First-principles data

Compound  Symmetry  Case  Method  Remark  Result
Na3Co(CO3)2Cl  Fd-3, cubic  -  r2SCAN+U  -  net magnetic moment 0.00 μB per atom
MgCoPdO3  P2_1/m, monoclinic  -  r2SCAN+U  -  net magnetic moment 0.00 μB per atom
K3MnGa2O6(OH)4  Cm, monoclinic  -  r2SCAN  -  shear modulus 10 GPa; Young's modulus 26 GPa
MgNiH2  P4/mmm, tetragonal  -  r2SCAN  -  density 4.19 g/cm³; energy above competing phases 58 meV/atom; cohesive energy 2.96 eV/atom; states at Fermi level 0.17 per eV per atom
ZnCoO2  Pna21  -  r2SCANh  -  net magnetic moment 0.00 μB per atom
RuWO4  P2_12_12, orthorhombic  -  r2SCAN+rVV10  -  formation energy -1.87 eV per atom
Ti2Mn3Ge  P6_3/mmc, hexagonal  double counting: fixed, bands: pbesol, kelvin: 600  PBEsol+DMFT at 600 K with a fixed double counting, paramagnetic  -  paramagnet's gap by DMFT 0.0 eV; mass enhancement by DMFT 2.15; electronic heat capacity coefficient γ by DMFT, per formula unit 34.5 mJ/(mol K²); paramagnet's largest lasting local moment along one axis by DMFT 1.07 μB; largest instantaneous local moment along one axis by DMFT 2.31 μB
(0 4 1)-oriented Be4Ga2Ge3SiN10 surface  C2, monoclinic  -  r2SCAN  may be polar  surface energy 2.54 J/m²